First-principles data

Formula, Space group, System, Theory, Remark, Result
surface step AlH(CH3)2Cl* + Rh(CO)2* → Rh(CH3)(CO)2* + AlH(CH3)Cl* on the Al/Rh-terminated (110) face of RhAl, -, -, RPBE//rev-vdW-DF2, "a bond is so stretched that an adsorbate may be little more than its pieces; the barrier may be far too high, as the path may not begin at the reactant's lowest pose", activation barrier from reactants adsorbed at infinite separation 1.34 eV
the gas-phase dissociative electron attachment e⁻ + n-C3F7 → C2F5 + CF2⁻, -, parent molecule: heptafluoropropyl radical, ωB97M-V//ωB97X-D3(BJ), not checked against measurements, "Eth (thermochemical, 0 K) 2.07 eV"
Si(111):H with one H per top Si, -, "etch step (*Si)SiI3 + I(g) → *Si• + SiI4(g) (I• breaking the last Si-Si back bond), lateral cell area of 1.15 nm²", rev-vdW-DF2//r²SCAN+rVV10, r2SCAN+rVV10 missed its lab check on barriers; a lower path may exist; its electronic state is in doubt; semilocal DFT tends to lower or remove radicals' barriers, reaction barrier with respect to the adsorbed reactant 1.01 eV; energy barrier of the back reaction from the adsorbed products 1.00 eV
substitutional C at the Co site 0.2 Å below the Al/Co-terminated CoAl(110) surface, -, off-site relaxation of C, rev-vdW-DF2, -, C z-coordinate relative to the top atoms of the clean slab (positive towards vacuum) -0.86 Å; off-centre displacement of the carbon atom 1.98 Å; shortest C–Co distance 1.82 Å; shortest C–Al distance 1.96 Å; q_Bader(C) -1.52 e; maximum host-atom displacement Δr_max 0.85 Å
one adsorbed Rh atom on an Mo(110) substrate, -, -, RPBE, the same calculation in r2SCAN+rVV10 missed its lab check on barriers, lowest hopping diffusion barrier 0.599 eV
amorphous InGaZnO4 with an unpassivated surface, -, "etch step (*F)2(*O)2(*OH)GaF → the surface without it + GaF3(g) (GaF3 leaving; once the site has reacted with 3 HF), lateral cell area of 1.16 nm²", HSE06-D3(BJ)//r²SCAN+rVV10, not checked against measurements; one patch of a glass that a learned potential made; other bonds change too; the products lie above the transition state; the saddle covers only part of the step; the saddle may be that of another motion, "activation barrier 1.22 eV; Ea,overall (largest rise from any state to a later one, incl. desorption) 3.48 eV"
hydroxylated α-Al2O3 (0001) facet with bridge-bonded OH at a surface concentration of 15.3/nm², -, "Al atom (bonded to 3 O and Al of the surface) of the adsorbed product of the step O-H* + (O)2AlCl* → (O)3Al* + HCl (earlier: AlCl3 monomer binds at O-H and loses Cl as HCl, then the grafted group loses Cl as HCl to another O-H), adsorption density 0.73 nm⁻²", r²SCAN ΔSCF on r²SCAN+rVV10 geometries, "its lab check passed, but had no case like this; its calibration, in a metal, may not carry over; the product may have lower forms", "Al 2p3/2 BE (vs. E_vac of the adsorbate-free surface, one-point calibration to experiment) 77.43 eV"
alpha-quartz SiO2, P3221, "interstitial Si, charge +1, spin 1/2, about C1 symmetry, nucleus: O with 2 Si at 1.59 to 1.60 Å, part of the defect, 3.18 Å from the atom with the most spin", DD-PBE0 on HSE06 geometries, the state is in doubt, ¹⁷O hyperfine coupling (Axx + Ayy + Azz)/3 -6.70 MHz; A_dip(¹⁷O) (A∥ = A_iso + 2A_dip) -2.52 MHz; electric quadrupole interaction constant eQV_zz/h of O-17 -4.95 MHz; net spin within the atom's Voronoi cell 0.011 electrons
"second intermediate in the aqueous cleavage of the Si-Si bond of SiH(OH)-Si on an edge of a ten-atom cage cut from silicon and capped with H, as on a (100) face (a cluster model of silicon) by OH⁻", -, "3 further explicit waters, etchant at 1 mol/L, associative path; at this point: with the bond broken and a new group on the center", ωB97M-V/SMD//B3LYP-D4, -, IAO-derived charge of the silicon center 1.25 e; IAO atomic charge on the departing Si atom -0.42 e
AlN(0001) surface with three quarters of its outermost Al atoms capped by NH2 and the remainder by NH3, -, "etch step *Al + *NH2 + HF(g) → *Al-F + NH3(g) (HF turning NH2 into NH3), periodic slab with a lateral area of 1.00 nm²", r²SCAN+rVV10, one edge is a state of the slab's back; the polar slab has an unscreened field, "position of the slab's highest filled level prior to reaction, with the vacuum level set to zero -5.24 eV; slab LUMO energy vs. vacuum before the reaction step -2.39 eV; top of the slab's occupied states relative to vacuum at the end of the step, with any evolved gas removed -5.24 eV; position of the slab's lowest empty electronic level after the step and loss of any gaseous product (vacuum level set to zero) -2.59 eV"
reaction SiBr3I(g) + e⁻ → SiBr2I⁺(g) + Br(g) + 2e⁻, -, -, CCSD(T)//ωB97X-D3(BJ), not checked against measurements, "Eth (thermochemical, 0 K) 11.11 eV"
Hf3Ni2Si3, Cmcm, "r2SCAN structure, axes a < b < c", r²SCAN + Boltzmann transport with a constant relaxation time, this method missed its lab check on Hall coefficients for a constant mean free path, "295 K ordinary Hall coeff. (low field, B along a, − for electrons, + for holes) -1.76 ×10⁻¹⁰ m³/C; ordinary RH at 295 K (H ∥ b, low-field limit, negative if electron-like) 2.34 ×10⁻¹⁰ m³/C; low-field ordinary RH (295 K, H ∥ c) 7.03 ×10⁻¹⁰ m³/C; ordinary RH at 295 K (low-field limit, directional average, negative if electron-like) 2.54 ×10⁻¹⁰ m³/C"
transition state 2 for aqueous-phase rupture of the Ge–O bond by F⁻ in a GeH2(SiH3)-OH cluster representing SiGe, -, "3 further explicit waters, etchant at 1 mol/L, associative path; at this point: H transfer", B3LYP-D4/C-PCM, -, Ge–O_LG distance (LG: leaving group) 2.242 Å; absolute value of the imaginary frequency 308 cm^-1
ceria (CeO2), Fm-3m, "interstitial H, with the pure elements as reservoirs", HSE06, not checked against measurements, defect formation energy E^f for a mid-gap Fermi level -0.40 eV; lowest-formation-energy charge state at midgap 1 e; ΔEf(q = +1) with the Fermi energy at the VBM -2.21 eV; ΔEf(q = 0) with the Fermi energy at the VBM 0.71 eV
[Ru(C2H2O2S)(H2O)4]⁺ dissolved in water, -, "octahedral, doublet, ligand bound by 1 carboxyl O and 1 thiol S; ligand, in any protonation state: thioglycolate", ωB97M-V/SMD//B3LYP-D4 with no outer waters, -, Wiberg bond order between ruthenium and the coordinated carboxyl oxygen 0.43; Wiberg bond order from Ru to the ligand's thiol S 1.1; lowest Ru–OH2 Wiberg bond index 0.20; maximum ruthenium–water bond order (Wiberg) 0.34
"TiO2 (rutile phase, 8-f.u. supercell, 1 Ti replaced with Hf)", -, "single-domain (110) film, 0% epitaxial strain, C2/m phase, parent rutile axes a ≤ b, T = 0 K, fixed strain", LDA, the same calculation in r2SCAN+rVV10 missed its lab check; for one orientation of the dopants; undoped rutile TiO2 comes out much too soft, static relative permittivity εr (lowest principal value) 139; intermediate principal static dielectric constant 166; largest principal static dielectric constant 253